Simulation summary

Crystal, Space group, System, Functional, Remark, net spin moment [Bohr magnetons per atom]
hexagonal Ce-Zn-In compound CeZnIn, P6_3/mmc, +2.25% biaxial strain parallel to (11-20), HSE, "doubtful: the cells may be in different spin or electronic states, so their differences needn't come from the stated change", 0.47
monoclinic FeMn2Te4 (iron manganese telluride), C2/m, -, GGA-PBEsol, -, 1.08